First-principles data

formula, symmetry, theory, mean electron mass [m_e]
In₃Ga₂ScN₆, Pmm2, DFT-PBEsol, 0.14
Cs₂CaCd₂S₄, C2/m, DFT-PBEsol, 0.27